{"compound": "Ba3Nb2O2(PO4)4", "space_group": "P-1", "system": "N_{O}, Wyckoff site 2i, x = 0.05, y = 0.19, z = 0.22", "method": "r2SCAN with HSE06 band edges", "no. of unpaired e⁻ (charge +2)": 1, "no. of unpaired e⁻ (charge +1)": 0.00, "no. of unpaired e⁻ (charge 0)": 1, "no. of unpaired e⁻ (charge -1)": 0.00}
{"compound": "MgGeN2", "space_group": "I-42d", "system": "Ge vacancy", "method": "r2SCAN with HSE06 band edges", "no. of unpaired e⁻ (charge +4)": 0.00, "no. of unpaired e⁻ (charge +3)": 1, "no. of unpaired e⁻ (charge +2)": 0.00, "no. of unpaired e⁻ (charge +1)": 1, "no. of unpaired e⁻ (charge 0)": 0.00, "no. of unpaired e⁻ (charge -1)": 1}
{"compound": "pyrochlore In2Ge2O7", "system": "N_{O}, on the 8a site, fractional coordinates 0.12, 0.12, 0.12", "method": "r2SCAN with HSE06 band edges", "remark": "further charges may be stable", "no. of unpaired e⁻ (charge 0)": 1, "no. of unpaired e⁻ (charge -1)": 0.00}
{"compound": "MgS", "space_group": "F-43m", "system": "S_{i}", "method": "r2SCAN with HSE06 band edges", "no. of unpaired e⁻ (charge +2)": 0.00, "no. of unpaired e⁻ (charge +1)": 1, "no. of unpaired e⁻ (charge 0)": 0.00, "no. of unpaired e⁻ (charge -2)": 0.00}
{"compound": "stannite Cu2CdGeSe4", "space_group": "I-42m", "system": "Cu on Ge's site", "method": "r2SCAN with HSE06 band edges", "remark": "further charges may be stable", "no. of unpaired e⁻ (charge 0)": 3}
{"compound": "Al4C2SeS", "space_group": "I-4", "system": "B_{C}, direct coordinates 0 0.5 0.25, Wyckoff symbol 2c", "method": "r2SCAN with HSE06 band edges", "no. of unpaired e⁻ (charge +2)": 3, "no. of unpaired e⁻ (charge +1)": 2, "no. of unpaired e⁻ (charge 0)": 1, "no. of unpaired e⁻ (charge -1)": 0.00}
{"compound": "Sr3Ga3SbSi2O14", "space_group": "P321", "system": "Li_{Sr}", "method": "r2SCAN with HSE06 band edges", "remark": "further charges may be stable", "no. of unpaired e⁻ (charge 0)": 1, "no. of unpaired e⁻ (charge -1)": 0.00}
{"compound": "Y2ScN3", "space_group": "Immm", "system": "Vac_{N}, Wyckoff 4j, x = 0.5, y = 0, z = 0.16", "method": "r2SCAN with HSE06 band edges", "remark": "further charges may be stable; By its imaginary polar vibration the perfect crystal would distort at 0 K, and these numbers are for the undistorted form; Its formation energy is below zero at every Fermi level, so either the crystal takes up this defect in bulk, or a competing phase that would limit it isn't listed", "no. of unpaired e⁻ (charge +3)": 0.00, "no. of unpaired e⁻ (charge +2)": 1}